Computed values

DFT (r2SCAN) gives AgCd2GaO4 in I-42m, #121 an optical reflectivity R at 450 nm of 13 %, an optical reflectivity R at 550 nm of 14 %, an optical reflectivity R at 633 nm of 14 % and an optical reflectivity R at 650 nm of 15 %.
DFT (r2SCAN) gives CePt4In in F-43m an optical reflectivity R at 450 nm of 57 %, an optical reflectivity R at 550 nm of 55 %, an optical reflectivity R at 633 nm of 54 % and an optical reflectivity R at 650 nm of 52 %.
DFT (r2SCAN) predicts that Ca3LaIn4 in R-3m, #166 has an optical reflectivity R at 450 nm of 63 %, an optical reflectivity R at 550 nm of 62 %, an optical reflectivity R at 633 nm of 62 % and an optical reflectivity R at 650 nm of 61 %.
DFT (r2SCAN) gives YMg5Au2 in Immm, #71 an optical reflectivity R at 450 nm of 67 %, an optical reflectivity R at 550 nm of 70 %, an optical reflectivity R at 633 nm of 72 % and an optical reflectivity R at 650 nm of 72 %.
DFT (r2SCAN) gives TiTaPt2 in P4/mmm, #123 an optical reflectivity R at 450 nm of 49 %, an optical reflectivity R at 550 nm of 57 %, an optical reflectivity R at 633 nm of 63 % and an optical reflectivity R at 650 nm of 63 %.
DFT (r2SCAN) predicts that Ca2MgSi2 in P4/mbm has an optical reflectivity R at 450 nm of 45 %, an optical reflectivity R at 550 nm of 35 %, an optical reflectivity R at 633 nm of 35 % and an optical reflectivity R at 650 nm of 37 %.
DFT (r2SCAN) predicts that Mg3RhPd2 in P4/mmm has an optical reflectivity R at 450 nm of 53 %, an optical reflectivity R at 550 nm of 62 %, an optical reflectivity R at 633 nm of 68 % and an optical reflectivity R at 650 nm of 69 %.
DFT (r2SCAN) predicts that ZnSc4Se2S in P2/m, #10 has an optical reflectivity R at 450 nm of 35 %, an optical reflectivity R at 550 nm of 41 %, an optical reflectivity R at 633 nm of 44 % and an optical reflectivity R at 650 nm of 46 %.